DFT results

With HSE12, we obtain for the (100) surface of Rh3In (Pmmn) (9.0 Å film) a near-Fermi-level density of states (DOS, window half-width ≈ 0.2 eV) of 0.403 states/eV per atom.
With r²SCAN+SOC, we obtain for MnRhTe (manganese rhodium telluride) (#216) a near-Fermi-level density of states (DOS, window half-width ≈ 0.2 eV) of 0.396 states/eV per atom, a maximum local spin moment of 4.005 μB and a max. abs. orbital moment on a single atom of 0.022 μB.
Calculations on the (001) facet of intermetallic PdNiSn4 (#14) (10.2 Å thick film) with r2SCAN yield a near-Fermi-level density of states (DOS, window half-width ≈ 0.2 eV) of 0.388 states/eV per atom.
With BEEF-vdW, we obtain for the (001) facet of intermetallic Cu2In (#63) (4.3 Å thick film) (remark: doubtful) a near-Fermi-level density of states (DOS, window half-width ≈ 0.2 eV) of 0.466 states/eV per atom.
Calculations on the (110) facet of intermetallic Pd2AuSn4 (#12) (7.5 Å thick film) with r2SCAN (remark: doubtful) yield a near-Fermi-level density of states (DOS, window half-width ≈ 0.2 eV) of 0.480 states/eV per atom.
Calculations on the (110) surface of VNi2Al (Fm-3m) (8.1 Å film) with PBEsol yield a near-Fermi-level density of states (DOS, window half-width ≈ 0.2 eV) of 1.015 states/eV per atom.
With PBEsol, we obtain for Sc4HfCu5 (P4/mmm) a near-Fermi-level density of states (DOS, window half-width ≈ 0.2 eV) of 0.826 states/eV per atom, a G_Hill of 42.44 GPa, an E_VRH of 112.0 GPa, an elastic stiffness coefficient c11 of 140.2 GPa, an elastic stiffness coefficient c12 of 88.67 GPa and an elastic stiffness coefficient c13 of 81.02 GPa.
With TASK, we obtain for the (10-10) surface of Hf2ZrC2N (P-3m1) (11.3 Å film) a near-Fermi-level density of states (DOS, window half-width ≈ 0.2 eV) of 0.271 states/eV per atom.
With r2SCAN, we obtain for the (110) surface of Pd4AuSn (C2/m) (3.6 Å film) a near-Fermi-level density of states (DOS, window half-width ≈ 0.2 eV) of 0.713 states/eV per atom.
Calculations on a (100)-cut slab of CaIrP (calcium iridium phosphide) (slab thickness of about 8 Å, surface indexed in the ordered cell) with vdW-DF-C09 yield a near-Fermi-level density of states (DOS, window half-width ≈ 0.2 eV) of 0.433 states/eV per atom.
With PBEsol, we obtain for a (110)-cut slab of intermetallic Ti2FeIn (film thickness ~8 Å, plane indexed on the ordered lattice, Al replacing the outermost In atoms) a near-Fermi-level density of states (DOS, window half-width ≈ 0.2 eV) of 0.975 states/eV per atom.
Calculations on intermetallic Y3CuAl5 (#189) with OFR2 yield a near-Fermi-level density of states (DOS, window half-width ≈ 0.2 eV) of 0.416 states/eV per atom.